First-principles data

At the DFT-PBEsol level, Ba4BiSbO8 (Cmmm) shows a cell volume per atom of 17.4 Å3/atom. According to DFT-PBEsol, Li6AsP (P-3m1) (2 + 2 superlattice) has a theoretical density of 2.040 g/cm3, an average nearest-neighbor distance ⟨dNN⟩ of 2.488 Å, a lattice parameter along the a axis of 4.267 Å, a length of lattice vector c of 15.24 Å, an average distance between P and its 11 nearest neighbours of 2.633 Å and an average distance between As and its 11 nearest neighbours of 2.656 Å.